Computed values

With PBEsol's harmonic phonons, and in part a learned potential's expansion of a structure that it relaxed and DFT didn't, we obtain for tetragonal TaRhO₄ [I4₁md] a ΔE_g(ZPR) of -244 meV, a band gap shift ΔE_g at 300 K with respect to the static-lattice value of -335 meV and a dE_g/dT near 300 K of -0.526 meV/K.